Calculated properties

Crystal & Space group & Case & Functional & Electron affinity [eV] \\
\hline
NiBi2F8 & - & sheet & r²SCAN+rVV10 & 5.0 \\
ilmenite-type ZnSiO3 & R-3, No. 148 & (11-20) slab, 4.8 Å thick & optB88-vdW & 4.0 \\
Rb2MgCl2I2 & I4/mmm, No. 139 & (100) slab, 12.7 Å thick & r²SCAN+rVV10 & 1.7 \\
ordered PbS0.75Se0.25 & Pmmn, No. 59 & (001) slab, 16.8 Å thick & DFT (PBEsol) & 4.0 \\